Simulation summary

compound & system & theory & remark & transition-state level, with the zero of energy at the separated reactants [eV] & activation barrier from the adsorbed state [eV] & reaction energy from the separated reactants to the adsorbed products [eV] \\
\hline
amorphous HfO2 film surface with an areal OH density of 6.7/nm² & reaction Hf(NMe2)4 → HfC8H24N4(H)* (in which the surface's O-H bond parts, with what it took from the surface in brackets; Hf(NMe2)4 = tetrakis(dimethylamido)hafnium) at a full inhibitor layer of butyl(dimethylamino)dimethylsilane (bound by SiMe2(nBu)(NMe2) + H* → SiC6H15* + C2H7N; 2.5 per nm²), less one molecule per cell,, A = 1.19 nm² per cell & r2SCAN+rVV10 & not checked against measurements; one patch of a glass that a learned potential made & -0.53 & 0.16 & -1.61 \\